Simulation summary

| crystal | space group | case | functional | remark | result |
|---|---|---|---|---|---|
| Ca3Ir4Sn4 | I-43m | - | DFT (r2SCAN) | - | lattice constant a 8.004 Å; density 8.832 g/cm³; mean distance to the nearest neighbour 2.726 Å; shortest distance between two atoms 2.516 Å |
| cubic NbBaO3 | - | Mo substituting for Nb, 1 in 8 | DFT (PBEsol) | - | density of states within about 0.4 eV of the Fermi level 0.261 states/eV per atom; largest spin moment on one atom 0.733 μB |
| TaZrHfS6 | - | Br substituting for S (next to 1 Hf and 2 Zr) in a sheet, 1 in 18 | BEEF-vdW | doubtful: the cells may differ in a second way, such as a distortion that only some of them made, so their differences needn't come from the stated change | density of states within about 0.4 eV of the Fermi level 0.381 states/eV per atom |
| (001) CoAsTe surface | P2_13 | 14.8 Å film | MACE-MPA-0 (machine-learned potential) | - | surface energy 0.67 J/m2 |